First-principles data

RPA+ on r2SCAN's orbitals gives oxygen-vacancy-assisted migration of oxygen-site sulfur in monoclinic zirconium dioxide (net charge 0) (remark: In HSE06, in the smaller cell, the end of a hop relaxed to below the form that HSE06's barrier counts from, so that barrier may be too low by about 0.1 eV; this method missed its lab check) a migration barrier (along [0 1 0]) of 2.56 eV.